Simulation summary

WCo8 (space group I4/mmm, No. 139) was studied in DFT (r2SCAN), where its theoretical density equals 10.70 g/cm³, its mean nearest-neighbour (NN) spacing equals 2.460 Å, its lattice parameter a equals 7.550 Å, its length of lattice vector c equals 3.567 Å and its mean interatomic distance between cobalt and its 12 nearest neighbouring atoms equals 2.515 Å.
Within DFT (PBEsol), Au6Si (space group R-3, No. 148) is found to have a volume of 16.8 Å^3/atom.
GdCd3 (space group P63/mmc, No. 194) was studied in DFT (r2SCAN), where its volume equals 23.7 Å^3/atom.
A (001) slab of Ti3Ni (space group Cmcm, No. 63) (8.2-Å-thick slab) was studied in vdW-DF2 (remark: doubtful: it includes the strain energy of another functional's geometry), where its surface energy equals 1.59 J/m².
A neutral vacancy on the Cs sublattice (VCs) in CsPbIrH6 (space group P3m1, No. 156) (72-atom supercell) was studied in DFT (LDA), where its net magnetic moment of the simulation cell (spin only) equals 0.955 Bohr magnetons and its maximum local spin moment equals 0.185 Bohr magnetons.
Within DFT (r2SCAN), AgRh3Pt5 (space group Fmm2, No. 42) is found to have a volume of 15.0 Å^3/atom.
Within DFT (PBEsol), a (10-10)-oriented film of Hf2Co3Ge (approximately 9 Å thick, indexed in the unit cell of the ordered structure) is found to have a lattice parameter a of 4.964 Å, a b-axis lattice constant of 7.618 Å, a mean nearest-neighbour (NN) spacing of 2.481 Å and a height difference Δz between the highest and lowest atoms of 7.276 Å.
Cr replacing Mg (CrMg) in hexagonal MgB2 (1/8 substitution) was studied in HISS, where its density of states within about 0.4 eV of the Fermi energy equals 0.148 states/eV per atom, its spin polarization near the Fermi level equals -4.41 %, its net magnetic moment of the simulation cell (spin only) equals 3.08 Bohr magnetons and its maximum local spin moment equals 3.046 Bohr magnetons.
Within hybrid DFT (HSE06), a (110) slab of V5Mo4 (space group I4/mmm, No. 139) (6.4-Å-thick slab) (remark: doubtful: it includes the strain energy of another functional's geometry) is found to have a surface energy of 3.09 J/m².
Within hybrid DFT (HSE06), MgMnRhPt (space group F-43m) is found to have a theoretical bandgap of 0.00 eV.
Rb2ZrCl6 (space group I4/m, No. 87) was studied in DFT (r2SCAN), where its E_form equals -2.29 eV per atom.
Ga substituting for Hg in AgHg2AlTe4 (space group I-42m) (1 in 8) was studied in hybrid DFT (HSE06), where its theoretical largest eigenvalue gap in the neighborhood of the Fermi level equals 0.534 eV and its maximum local spin moment equals 0.082 Bohr magnetons.
A (10-11) slab of Au6AgSn8 (space group R-3, No. 148) (13.1-Å-thick slab) was studied in r2SCAN+SOC, where its workfunction equals 4.42 eV.
Within DFT (r2SCAN), Mo replacing vanadium (Mo_V) in VSe (space group Cmcm, No. 63) (1/16 substitution) is found to have a theoretical largest eigenvalue gap in the neighborhood of the Fermi level of 0.332 eV.
Sc4PdGa3 (space group Pmm2) was studied in HSE03, where its density of states within about 0.4 eV of the Fermi energy equals 0.585 states/eV per atom.
antifluorite Mg2Ge was studied in DFT (r2SCAN), where its E_form equals -0.35 eV per atom. In the lab, Mg2Ge (Fm-3m) shows a formation enthalpy of -115 kJ/mol.
Within DFT (r2SCAN), a neutral Ga-on-In antisite (GaIn) (site 2 of 5) in In5Ga3As8 (space group Pm, No. 6) (32 atoms per supercell, pure elements as reference) is found to have a formation energy E_f of -0.06 eV.
A neutral Ni-on-Mg antisite (NiMg) in Mg6NiO8 (space group Fm-3m, No. 225) (30-atom supercell) was studied in DFT (r2SCAN), where its net magnetic moment of the simulation cell (spin only) equals 2 Bohr magnetons and its maximum local spin moment equals 1.671 Bohr magnetons.
A (100) slab of Co2NiAl (space group I-4m2, No. 119) (3.6-Å-thick slab) was studied in DFT (LDA), where its total magnetic moment per atom equals 0.69 μB per atom.
Co2AlGa3 (space group Pn-3m, No. 224) was studied in SCAN, where its density of states within about 0.4 eV of the Fermi energy equals 0.597 states/eV per atom.
Within DFT (r2SCAN), Ag replacing Mo (AgMo) in Mo2GaC MAX phase (Ag doping level: 6.25%) is found to have a density of states within about 0.4 eV of the Fermi energy of 0.519 states/eV per atom.
Within LDA+SOC, Hf4Ta3C7 (space group C2/m, No. 12) is found to have a density of states within about 0.4 eV of the Fermi energy of 0.260 states/eV per atom.
Within r2SCAN+D3(BJ), Se substituting for S (next to 2 Ta and 1 W) in Ta3WS6Te2 (space group P1) (1 in 24) (remark: doubtful: it includes the strain energy of another functional's geometry) is found to have an energy of substitution of 0.49 eV.
LaFeAl4 (space group Pmma, No. 51) was studied in optPBE-vdW, where its density of states within about 0.4 eV of the Fermi energy equals 0.590 states/eV per atom.